Task: estimate the HSE06 on r²SCAN geometries result for a Ga atom (neighbours O at 1.81, 1.87, 1.90 and 1.92 Å; nearest metal Ga at 3.08 Å; 4.01 Å from the defect) at an O vacancy (charge +1; the missing O was bonded to 3 Ga; nearest metals Ga at 1.8 Å, Ga at 1.9 Å, Ga at 2.9 Å, Zn at 3.7 Å and Ga at 3.7 Å) in amorphous Ga-Zn oxide (Ga:Zn = 5:1) (remark: not checked against measurements; a learned potential made the glass; this method's Ga and In couplings were 30 to 70% too small in two measured radicals; the isotropic part lacks core polarization; this form is never the stable one in HSE06).
Answer: isotropic hyperfine parameter for ⁶⁹Ga 220 MHz, smallest-magnitude ⁶⁹Ga A-tensor principal value 213 MHz, gallium-69 principal hyperfine parameter A of intermediate magnitude 214 MHz and largest-magnitude ⁶⁹Ga A-tensor principal component 232 MHz